Computed values

Ge6TeSe5 (Cm), +2.4% uniaxial strain along [001], other dimensions held by HSE06@PBE (remark: doubtful: the step to a band edge, which was taken from another method's bands, may not hold here) → computed energy gap 0.40 eV
calcite-type sodium nitrate, P = 3 GPa by PBE → lowest optical-branch frequency at the BZ center (negative for an imaginary mode) 59.84 cm-1, average ε∞ 2.314, direction-averaged n(0) 1.521, extraordinary minus ordinary refractive index -0.238; vs observed: NaNO3 (R-3c) at ambient pressure: size of the birefringence 0.25 (at 589 nm); NaNO3 (nitratine, R-3c) at ambient pressure: refractive index 1.5 (at 589 nm, mean refractive index)
InBP2 (#187), in the GaBP2 lattice by rev-vdW-DF2 → DOS within ~0.2 eV of EF 0.098 states/eV per atom
ZnSnO2 (#99) by rVV10 → computed direct band gap 1.827 eV
Sb4SeTe5 (P1), +0.5% biaxial strain in the (010) plane by PBE+D3(BJ) (remark: doubtful: it relaxed to a cell whose proportions differ from the given one's by over 8%) → total energy per atom referenced to zero strain 0.313 meV/atom, mean in-plane normal stress in the tension-positive convention 0.320 GPa
WReSe3Te (P3m1) by r2SCAN+rVV10 → cell volume per atom 21.6 Å3/atom
ordered Cd0.25Zn0.75S (#156) by PET-MAD-S 1.6+D3(BJ) (machine-learned potential) → cell volume per atom 20.6 Å3/atom
AlBN2 (#51), P = 4.5 GPa by LDA → average electron effective mass 0.54 m_0